Q: What does DFT-PBEsol give for Ni4 Pd5 (space group I4/mmm)?
A: The resistivity at 300 K is 4 μΩ cm.

Task: estimate the PBEsol+SOC result for La2CuSb4 (space group P-4m2).
Answer: resistivity at 300 K 25 μΩ cm

Task: estimate the DFT (r2SCAN) result for Pd5 Si2 (space group C2/c).
Answer: resistivity at 300 K 28 μΩ cm

Task: estimate the DFT (r2SCAN) result for Al7 Ga6 Y4 (space group Im-3m).
Answer: resistivity at 300 K 26 μΩ cm

Task: estimate the DFT (r2SCAN) result for Cu1 O4 Sr2 (space group I4/mmm).
Answer: resistivity at 300 K 32 μΩ cm

Q: What does DFT (r2SCAN) give for CrB-type nickel monoboride?
A: The resistivity at 300 K is 10 μΩ cm.
Experiment gives NiB (Cmcm) a resistivity of 50 μΩ cm (298 K).

Task: estimate the DFT (r2SCAN) result for Cu2 In1 Lu2 (space group P4/mbm).
Answer: resistivity at 300 K 29 μΩ cm

Q: What does DFT (r2SCAN) give for L12 ScGa3 (space group Pm-3m)?
A: The resistivity at 300 K is 13 μΩ cm.

Task: estimate the DFT (r2SCAN) result for Ag4 Mg1 Y5 (space group P4/mmm).
Answer: resistivity at 300 K 30 μΩ cm

Task: estimate the PBEsol+SOC result for ZrNiBi (space group F-43m).
Answer: resistivity at 300 K 55 μΩ cm

Q: What does DFT (r2SCAN) give for AlB2-type BaGa2 (space group P6/mmm)?
A: The resistivity at 300 K is 83 μΩ cm.

Task: estimate the DFT (r2SCAN) result for Ru2Al3 (space group I4/mmm).
Answer: resistivity at 300 K 8 μΩ cm

Task: estimate the DFT (r2SCAN) result for Au2 Ho1 (space group I4/mmm).
Answer: resistivity at 300 K 10 μΩ cm

Task: estimate the DFT (r2SCAN) result for Ca1 Hg1 Sn1 (space group P63mc).
Answer: resistivity at 300 K 69 μΩ cm

Q: What does DFT (r2SCAN) give for Ru1 Sc1 Si1 (space group P-62m)?
A: The resistivity at 300 K is 89 μΩ cm.

Q: What does DFT (r2SCAN) give for As2 Pd2 Pr1 (space group I4/mmm)?
A: The resistivity at 300 K is 33 μΩ cm.